DFT-PBEsol run on Pb3Ge5 (Pmm2) finished: compression modulus = 46 GPa